Computed values

triclinic KHTe2O6F2 [No. 1]
functional: r²SCAN+rVV10
volumetric mass density: 3.89 g/cc
E_compound − E_competing phases: 30 meV/atom
E_coh: 3.73 eV atom⁻¹